Simulation summary

When the gas-phase dissociation SnMeI2⁻ → SnMeI + I⁻ is calculated with ωB97M-V//ωB97X-D3(BJ) (remark: not checked against measurements), the dissociation energy at 0 K is 1.67 eV.
We ran ωB97M-V//ωB97X-D3(BJ) on the gas-phase dissociation MgEt2⁻ → MgEt + C2H5⁻ (remark: not checked against measurements) and found that its dissociation energy at 0 K is 2.68 eV.
When the gas-phase dissociation CuEt⁺ → Cu + C2H5⁺ is calculated with ωB97M-V//ωB97X-D3(BJ) (remark: not checked against measurements), the dissociation energy at 0 K is 2.17 eV.
When the gas-phase dissociation Nb(NtBu)(OH)2⁺ → Nb(NtBu)(OH) + OH⁺ is calculated with ωB97M-V//ωB97X-D3(BJ) (remark: not checked against measurements; a ground state's spin is unsure), the dissociation energy at 0 K is 11.56 eV.
When the gas-phase dissociation SiMe3(SH)⁺ → SiMe2(SH)⁺ + CH3 is calculated with ωB97M-V//ωB97X-D3(BJ) (remark: not checked against measurements), the dissociation energy at 0 K is 1.12 eV.
We ran ωB97M-V//ωB97X-D3(BJ) on the gas-phase dissociation SiMe2Cl2⁻ → SiMe2Cl⁻ + Cl (remark: not checked against measurements; the ion is at best metastable) and found that its dissociation energy at 0 K is 3.24 eV.
We ran ωB97M-V//ωB97X-D3(BJ) on the gas-phase dissociation GaF3(OMe2)⁻ (in loosely held pieces) → GaF2(OMe2)⁻ (as loosely held pieces) + F (remark: not checked against measurements) and found that its dissociation energy at 0 K is 3.95 eV.
When the gas-phase dissociation MoO2(acac)2⁻ → MoO2(acac)⁻ + acac (acac: acetylacetonato) is calculated with ωB97M-V//ωB97X-D3(BJ) (remark: not checked against measurements; a ground state's spin is unsure), the dissociation energy at 0 K is 3.11 eV.
When the dissociation of gaseous GeF2(OH)2⁻ into GeF2(OH) and OH⁻ is calculated with ωB97M-V//ωB97X-D3(BJ) (remark: not checked against measurements), the dissociation energy at 0 K is 3.44 eV.
When the gas-phase dissociation MoCl3(NMe2)⁻ → MoCl2(NMe2)⁻ + Cl is calculated with ωB97M-V//ωB97X-D3(BJ) (remark: not checked against measurements), the dissociation energy at 0 K is 4.25 eV.
When the gas-phase dissociation BBr3(OMe2)⁺ → BBr2(OMe2)⁺ + Br is calculated with ωB97M-V//ωB97X-D3(BJ) (remark: not checked against measurements), the dissociation energy at 0 K is 0.28 eV.
We ran ωB97M-V//ωB97X-D3(BJ) on the gas-phase dissociation InEtCl2⁺ → InCl2⁺ + C2H5 (remark: not checked against measurements) and found that its dissociation energy at 0 K is 1.28 eV.
When the gas-phase dissociation MoCpF2⁺ → MoCpF⁺ + F is calculated with ωB97M-V//ωB97X-D3(BJ) (remark: not checked against measurements; a ground state's spin is unsure), the dissociation energy at 0 K is 4.41 eV.
We ran ωB97M-V//ωB97X-D3(BJ) on the gas-phase dissociation InMe3(OH2)⁻ (in loosely held pieces) → InMe2(OH2) + CH3⁻ (remark: not checked against measurements) and found that its dissociation energy at 0 K is 2.93 eV.
When the reaction TiCl2(NH3)⁺(g) → TiCl2(g) + NH3⁺(g) is calculated with ωB97M-V//ωB97X-D3(BJ) (remark: not checked against measurements), the dissociation energy at 0 K is 4.50 eV.
We ran ωB97M-V//ωB97X-D3(BJ) on the gas-phase dissociation Se(NEtMe)(OH)⁻ → Se(OH) + NEtMe⁻ (remark: not checked against measurements) and found that its dissociation energy at 0 K is 1.85 eV.